Simulation summary

1. SrNi2Sb2 [P4/nmm], (100) surface, 6.7 Å film: r2SCAN work function 3.82 eV
2. L12 NbRu3 [Pm-3m], Sc substituting for Ru, 1 in 24: r2SCAN+rVV10 density of states within about 0.4 eV of the Fermi energy 1.041 states/eV per atom